hybrid DFT (HSE06) gives Co3Ni2Pt (P2/m, no. 10) (remark: doubtful: the cell isn't fully relaxed) a volume of 12.6 Å³ per atom.
DFT (PBEsol) gives As7BGa5In (R3m, no. 160) a volume of 22.2 Å³ per atom.
DFT (PBEsol) predicts that Cu2GaInO4 (P-3m1, no. 164) has a volume of 12.3 Å³ per atom.
DFT (r2SCAN) predicts that IrMo3PtRu (Amm2, no. 38) (at p = 16 GPa) has a volume of 14.2 Å³ per atom.